DFT results

Sr2Sc2Ge2O in I4/mmm / r²SCAN / size of the Sc NMR quadrupolar coupling C_Q: 10.0 MHz / frequency of the uppermost Sc NQR line: 2.06 MHz / V_zz(Ge): -0.16 ×10²¹ V/m² / (V_xx − V_yy)/V_zz at the Ge site: 0.00 / size of the Ge NMR quadrupolar coupling C_Q: 0.738 MHz / frequency of the uppermost Ge NQR line: 0.123 MHz